DFT results

Calculations on the Al2PAs (110) surface (I-42d) (slab thickness = 5.9 Å) with HISS yield an E_vac − E_VBM of 6.2 eV.
Calculations on the (110) surface of Cs2AgIrCl6 (Fm-3m) (7.1 Å film) with r2SCAN yield an E_vac − E_VBM of 5.7 eV.